DFT results

Formula; Case; Theory; Remark; Result
Si_Al in RuAl(110) (Al/Ru-terminated, site depth 4.2 Å); -; BEEF-vdW on rescaled rev-vdW-DF2 geometries; the same calculation in rev-vdW-DF2 missed its lab check on pure metals; Si-for-Al substitution energy vs. solid silicon and aluminum -0.33 eV
Sb substituting for one Co atom at a depth of 2.1 Å in Al/Co-terminated CoAl(110); -; RPBE on rescaled rev-vdW-DF2 geometries; "the same calculation in rev-vdW-DF2 missed its lab check on pure metals; metastable, as a structure with a displaced host atom lies over 1 eV lower"; "energy to replace one cobalt atom with antimony, referred to gaseous SbH3 less 3/2 H2 and to ferromagnetic solid cobalt 2.05 eV; segregation energy ΔE_seg referenced to a like site 4.1 Å beneath the surface (negative values favour this site) -1.30 eV"
substitutional Pt at the Ta site 0.8 Å below the Si-terminated TaSi2(10-12) surface; -; BEEF-vdW on rescaled rev-vdW-DF2 geometries; the same calculation in rev-vdW-DF2 missed its lab check on pure metals; "Pt-for-Ta substitution energy vs. solid platinum and tantalum 0.21 eV; segregation energy ΔE_seg referenced to a like site 4.2 Å beneath the surface (negative values favour this site) -1.52 eV"
P_Ti in γ-TiAl(110) (Al termination, site depth 4.2 Å); indices given with respect to the four-atom unit cell; BEEF-vdW on rescaled rev-vdW-DF2 geometries; the same calculation in rev-vdW-DF2 missed its lab check on pure metals; E_subst for P replacing Ti, with μ(P) = E(PH3, gas) − (3/2)E(H2, gas) and μ(Ti) = E(solid Ti) per atom -0.26 eV
I in place of one Ti atom 4.5 Å below the Ti(0001) surface; -; rev-vdW-DF2; "this method missed its lab check on pure metals; magnetic, but relaxed without spin"; substitution energy of I for Ti (I referenced to gas-phase HI minus ½ H2, Ti to solid Ti) 0.20 eV
As substituting for one Ir atom at a depth of 1.8 Å in Ir(100); -; RPBE on rescaled rev-vdW-DF2 geometries; "the same calculation in rev-vdW-DF2 missed its lab check on pure metals; the real surface reconstructs, unlike this one; metastable, as a structure with a displaced host atom lies lower"; "E_subst for As replacing Ir, with μ(As) = E(AsH3, gas) − (3/2)E(H2, gas) and μ(Ir) = E(solid Ir) per atom 1.00 eV; segregation energy ΔE_seg referenced to a like site 3.8 Å beneath the surface (negative values favour this site) -0.18 eV"
substitutional antimony impurity on a host site 0.7 Å below the stepped (321) face of molybdenum; -; rev-vdW-DF2; this method missed its lab check on pure metals; "E_subst for Sb replacing Mo, with μ(Sb) = E(SbH3, gas) − (3/2)E(H2, gas) and μ(Mo) = E(solid Mo) per atom -3.08 eV; segregation energy ΔE_seg referenced to a like site 4.0 Å beneath the surface (negative values favour this site) -2.50 eV"
Sb in place of one Al atom in the top plane of the Al/Ni-terminated NiAl(110) surface; -; r2SCAN+rVV10 on rescaled rev-vdW-DF2 geometries; the same calculation in rev-vdW-DF2 missed its lab check on pure metals; "E_subst for Sb replacing Al, with μ(Sb) = E(SbH3, gas) − (3/2)E(H2, gas) and μ(Al) = E(solid Al) per atom -1.40 eV; segregation energy ΔE_seg referenced to a like site 4.2 Å beneath the surface (negative values favour this site) -2.22 eV"
S_Cu in the outermost atomic layer of Cu(111); -; r2SCAN+rVV10 on rescaled rev-vdW-DF2 geometries; the same calculation in rev-vdW-DF2 missed its lab check on pure metals; "E_sub (S from H2S(g) − H2(g), Cu to Cu(s)) -0.81 eV; segregation energy ΔE_seg referenced to a like site 4.1 Å beneath the surface (negative values favour this site) -1.53 eV"
P substituting for one Si atom at a depth of 4.2 Å in Si-terminated RhSi(011) (MnP structure); lattice constants ordered b < a < c; rev-vdW-DF2; this method missed its lab check on pure metals; E_subst for P replacing Si, with μ(P) = E(PH3, gas) − (3/2)E(H2, gas) and μ(Si) = E(solid Si) per atom -0.16 eV
substitutional Ni at the Ta site 1.3 Å below the Al-terminated Al3Ta(110) surface; -; rev-vdW-DF2; this method missed its lab check on pure metals; "substitutional formation energy referenced to ferromagnetic solid Ni and to solid Ta 0.96 eV; segregation energy ΔE_seg referenced to a like site 4.0 Å beneath the surface (negative values favour this site) 0.15 eV"
Nb in place of one W atom in the top plane of the W(110) surface; -; r2SCAN+rVV10 on rescaled rev-vdW-DF2 geometries; the same calculation in rev-vdW-DF2 missed its lab check on pure metals; "Nb-for-W substitution energy vs. solid niobium and tungsten -0.77 eV; segregation energy ΔE_seg referenced to a like site 4.4 Å beneath the surface (negative values favour this site) -0.36 eV"
Ir on Hf's site in amorphous Hf41Si11N48; mean over sites; RPBE on r2SCAN geometries; "not checked against measurements; a learned potential made the glass"; E_f of the substitutional defect relative to bulk Ir and bulk Hf 2.43 eV
Cl in place of one Ta atom 3.7 Å below the N-terminated ε-TaN(10-11) surface; Cl relaxes off the site; r2SCAN+rVV10 on rescaled rev-vdW-DF2 geometries; "the same calculation in rev-vdW-DF2 missed its lab check on pure metals; metastable, as a structure with a displaced host atom lies over 1 eV lower"; substitution energy of Cl for Ta (Cl referenced to gas-phase HCl minus ½ H2, Ta to solid Ta) 7.77 eV
O in place of one Ti atom 1.3 Å below the Si-terminated C49-TiSi2(021) surface; axes a < c < b, O relaxes off the site; r2SCAN+rVV10 on rescaled rev-vdW-DF2 geometries; "the same calculation in rev-vdW-DF2 missed its lab check on pure metals; the real surface would probably be partly covered by its own adatoms"; "E_sub (O from H2O(g) − H2(g), Ti to Ti(s)) 1.97 eV; segregation energy ΔE_seg referenced to a like site 4.5 Å beneath the surface (negative values favour this site) -1.64 eV"
substitutional B on one Si site 4.5 Å below the Si-terminated CoSi2(111) surface; -; RPBE on rescaled rev-vdW-DF2 geometries; "the same calculation in rev-vdW-DF2 missed its lab check on pure metals; the thin clean slab is slightly more stable with its upper planes slid; a whole plane shifted sideways, so it may depend on the slab's size"; E_subst for B replacing Si, with μ(B) = E(BH3, gas) − (3/2)E(H2, gas) and μ(Si) = E(solid Si) per atom 0.57 eV